monoclinic HfO2 in P21/c, #14, C_{O}–S_{O} center, lowest-energy configuration for each charge state / DFT-HSE06 (remark: not checked against measurements) / relaxation volume (charge -2, Fermi level at the valence band top) 11.9 Å³ / relaxation volume (charge -2, Fermi level at the conduction band bottom) 11.8 Å³ / slope of the formation energy with tensile biaxial strain in the (001) plane (charge -2, Fermi level at the valence band top) -428 meV/% / slope of the formation energy with tensile strain under uniaxial stress along [100] (charge -2, Fermi level at the valence band top) -137 meV/%
θ-Al2O3 in C2/m, #12, N_{O}–H_{i} center, lowest-energy configuration for each charge state / DD-r²SCAN (remark: the pair may not be bound; not checked against measurements) / relaxation volume (charge -2, Fermi level at the valence band top) 9.7 Å³ / relaxation volume (charge -2, Fermi level at the conduction band bottom) -4.8 Å³ / slope of the formation energy with tensile biaxial strain in the (001) plane (charge -2, Fermi level at the valence band top) -160 meV/% / slope of the formation energy with tensile strain under uniaxial stress along [100] (charge -2, Fermi level at the valence band top) -63 meV/%
C-type Y2O3, Si_{Y}–Zr_{Y} center, lowest-energy configuration for each charge state / DFT-HSE06 (remark: the pair may not be bound; not checked against measurements) / relaxation volume (charge +2, Fermi level at the valence band top) -18.4 Å³ / relaxation volume (charge +2, Fermi level at the conduction band bottom) -9.1 Å³ / slope of the formation energy with tensile biaxial strain in the (001) plane (charge +2, Fermi level at the valence band top, minimum over orientations) 126 meV/% / slope of the formation energy with tensile biaxial strain in the (001) plane (charge +2, Fermi level at the valence band top, maximum over orientations) 200 meV/% / slope of the formation energy with tensile strain under uniaxial stress along [110] (charge +2, Fermi level at the valence band top, minimum over orientations) 21 meV/% / slope of the formation energy with tensile strain under uniaxial stress along [110] (charge +2, Fermi level at the valence band top, maximum over orientations) 96 meV/%
GaN, Fe_{Ga}–O_{N} center, lowest-energy configuration for each charge state / DFT-HSE06 (remark: not checked against measurements) / relaxation volume (charge +1, Fermi level at the valence band top) 1.6 Å³ / relaxation volume (charge +1, Fermi level at the conduction band bottom) 7.7 Å³ / slope of the formation energy with tensile biaxial strain in the (001) plane (charge +1, Fermi level at the valence band top) -67 meV/% / slope of the formation energy with tensile strain under uniaxial stress along [100] (charge +1, Fermi level at the valence band top, minimum over orientations) -26 meV/% / slope of the formation energy with tensile strain under uniaxial stress along [100] (charge +1, Fermi level at the valence band top, maximum over orientations) -16 meV/%
low quartz (SiO2), Al_{Si}–Mg_{Si} center, lowest-energy configuration for each charge state / DD-r²SCAN (remark: the pair may not be bound; not checked against measurements) / relaxation volume (charge -2, Fermi level at the valence band top) 24.5 Å³ / relaxation volume (charge -2, Fermi level at the conduction band bottom) -16.8 Å³
GaAs, Bi_{Ga} center, lowest-energy configuration for each charge state / DD-r²SCAN / relaxation volume (charge +1, Fermi level at the valence band top) 22.0 Å³ / relaxation volume (charge +1, Fermi level at the conduction band bottom) 40.2 Å³ / slope of the formation energy with tensile biaxial strain in the (001) plane (charge +1, Fermi level at the valence band top) -118 meV/% / slope of the formation energy with tensile strain under uniaxial stress along [110] (charge +1, Fermi level at the valence band top) -58 meV/%